First-principles data

Compound, System, Method, Remark, Result
reaction Ru(C6H6)* → Ru(cyclo[CCHCHCHCHCH])* + H* on Ru/Si-terminated CsCl-type RuSi(110) precovered with 14.4 Si per nm², slab area 0.97 × 10⁻¹⁴ cm² per cell, rev-vdW-DF2, "this method missed its lab check on clean surfaces' barriers; the surface itself rearranges; the barrier may be too low, as DFT didn't follow the whole path", activation energy from the adsorbed reactant 1.79 eV; reverse activation barrier from the separately adsorbed products 1.40 eV
Q³ α-cristobalite SiO2(101) surface (4.9 SiOH nm⁻²), "band of the Si-O stretch of O bonded to Hf and Si (mixed with the Hf-O stretch of O bonded to Hf and Si; one mode per cell) at the reacting site before the step O-HfI3* + NH3 → O-HfI2(NH2)* + HI (earlier: HfI4 binds at O-H and loses I as HI), computational cell 1.6 nm² in area", r²SCAN+rVV10, -, "bond length averaged over the stretching bonds 1.622 Å; k∥ (Cartesian, interatomic, along the bond) 22.3 eV/Å²; relative contribution of the named vibration to the band 51 %"
reaction Si2Cl6* → SiCl2SiCl3* + Cl* on Si-terminated CoSi2(111) precovered with 3.4 acac per nm², "1.49 nm² cell, acac: acetylacetonate", r²SCAN+rVV10//rev-vdW-DF2, "the same calculation in rev-vdW-DF2 missed its lab check on clean surfaces' barriers; the layer has a lower arrangement that the search missed; counts from the reactant's rearranged layer; the top may be too high, as its layer is in a higher form than the reactant's; the barrier may be too low, as DFT didn't follow the whole path", "Ea,app (from the gas-phase reactant) 1.52 eV"
molybdenum disulfide, "sulfur recoil atom, 2H polytype, 3 Mo bonds, 150-atom cell, 0 K, lattice relaxed with r2SCAN+rVV10, recoil direction [0.7 0.3 -1 0.48], 31° from a bond, straight path passing 0.8 Å from the S atom 4.4 Å ahead, single trajectory, initial kinetic energy 51.4 eV", r²SCAN molecular dynamics, -, PKA kinetic energy at t = 38.92 fs 11.05 eV; PKA kinetic energy at t = 58.26 fs 7.59 eV; PKA kinetic energy at t = 87.22 fs 0.70 eV; PKA kinetic energy at t = 134.12 fs 1.12 eV; PKA kinetic energy at t = 197.11 fs 0.17 eV; PKA kinetic energy at t = 296.11 fs 0.17 eV